Computed values

## Nb3Te4 in P6_3/m
r²SCAN results
Drude plasma frequency in the a direction: 0.46 eV
ωp (E ∥ c): 2.8 eV

## MoIr3 in P6_3/mmc
r²SCAN results
plasma frequency: 5.6 eV
rms Fermi velocity: 0.55 ×10⁶ m/s
sum of the spin-up and spin-down DOS at the Fermi energy: 0.57 per eV per atom
electron–phonon coupling constant λ: 0.40
electron-phonon coupling parameter for transport: 0.41
phonon energy at which the cumulative transport electron-phonon coupling reaches half its total: 19 meV

## TiW in Amm2
PBEsol + SOC results
plasma frequency: 4.2 eV
rms Fermi velocity: 0.30 ×10⁶ m/s
electron–phonon coupling-weighted log-average phonon energy ħω_log: 19 meV
root-mean-square phonon energy ħω_2 weighted by electron–phonon coupling: 22 meV
Eliashberg function moment 2∫ω α²F(ω) dω: 300 meV²
median phonon energy weighted by α²F(ω)/ω: 21 meV

## CaAg8Zn4 in I4/mmm
r²SCAN results
plasma frequency: 6.7 eV
rms Fermi velocity: 0.97 ×10⁶ m/s
electron–phonon coupling-weighted log-average phonon energy ħω_log: 11 meV
root-mean-square phonon energy ħω_2 weighted by electron–phonon coupling: 13 meV
Eliashberg function moment 2∫ω α²F(ω) dω: 57 meV²
median phonon energy weighted by α²F(ω)/ω: 12 meV